- O on C's site with added H near the interface of nitrided SiO2 on the polar faces of 4H-SiC, 0.9 Å into the 4H-SiC from interface 1, the Si face, (0001), of 4H-SiC against nitrided SiO2: TASK (remark: one site in one model; shallow levels aren't counted) stable charge state at the VBM of 4H-SiC 3 e, equilibrium charge state at EF = EC in 4H-SiC -1 e